- Zn3Ag5 [Amm2]: WC (remark: doubtful: it includes the strain energy of another functional's geometry) energy of mixing from Zn and Ag in the P63/mmc structure -50.11 meV/atom
- Zn7Ag [P-6m2]: vdW-DF-C09 (remark: doubtful: the cell and its end members may not have kept one structure) energy of mixing from Zn and Ag in the P63/mmc structure -53.56 meV/atom